Simulation summary

According to r²SCAN, PdTi₄N₂ (Cmcm, #63) has a CIE 1976 lightness of 76, an a* (CIELAB colour) of 2, a b* of 2 and a CIE 1976 a,b chroma of 3.
At the r²SCAN level, Mo₃NbTi₂ (Cmmm, #65) shows an unscreened free-electron (Drude) plasma energy of 6.09 eV, a lowest bare plasma energy over all polarisations of 5.62 eV, a position of the lowest plasmon resonance of 11.01 eV, a plasmonic quality factor −ε1/ε2 at 633 nm of 0.14, a solar absorptance αs (opaque) of 31 % and a visible light transmittance of a 10 nm film of 22 %.
According to r²SCAN, GaCu₃Sr₃ (C2/m, #12) has a Drude plasma frequency of 2.68 eV, an rms band velocity at the Fermi level of 3.56 ×10⁵ m/s, a product of resistivity and mean free path of 27.5 ×10⁻¹⁶ Ω m², a lowest Drude plasma frequency of 1.79 eV, an ωp,max of 3.07 eV and a product of bulk resistivity and mean free path (ρ0λ) along the optimal axis of 22.0 ×10⁻¹⁶ Ω m².
At the r2SCAN+rVV10 level, TcLiKCl₆ (P3̄1c, #163) shows a dE_g/dP of -26.0 meV/GPa, a computed ∂Eg/∂(ln V) of 0.44 eV, a computed direct-gap volume deformation potential aV of 0.50 eV, a d(log moment)/d(log volume) of 0.04 and a hydrostatic bulk modulus of 17.1 GPa.